DFT results

Ba₃Pd₃Zn₃Ga₂Si in Cm, monoclinic by DFT-LDA (remark: doubtful: it includes the strain energy of another functional's geometry) -> formation energy -0.5 eV atom⁻¹
Pb₂HfSnO₆ in R3, rhombohedral by DFT (r2SCAN) -> formation energy -2.2 eV atom⁻¹
Ti₃RhMnCo in I4/mmm, tetragonal by DFT (r2SCAN) -> formation energy -0.5 eV atom⁻¹
Sc2Rh4ZnGa in P4/mmm by MS0 (remark: doubtful: it includes the strain energy of another functional's geometry) -> formation energy -0.9 eV atom⁻¹
Sc₂Zn in Cmcm, orthorhombic by DFT (PBEsol) -> formation energy -0.3 eV atom⁻¹
CaYPt₂ in Amm2, orthorhombic by DFT (r2SCAN) -> formation energy -1.2 eV atom⁻¹
ordered CsHgBrI₀.₅Cl₁.₅ in Pm, monoclinic by DFT (PBEsol) -> formation energy -1.2 eV atom⁻¹
CaMnCr₄Se₈ in F-43m, cubic by hybrid DFT (HSE06) -> formation energy -1.0 eV atom⁻¹
Ag2SiS3 in C2/c by hybrid DFT (HSE06) -> formation energy -0.4 eV atom⁻¹
LaLi₄In in Cmmm, orthorhombic by DFT (r2SCAN) -> formation energy -0.2 eV atom⁻¹
BaMn₂NAs in I4mm, tetragonal by SevenNet-0 (machine-learned potential) -> formation energy -0.5 eV atom⁻¹
Nb₆IrSn in Pm-3, cubic by DFT (r2SCAN) -> formation energy -0.3 eV atom⁻¹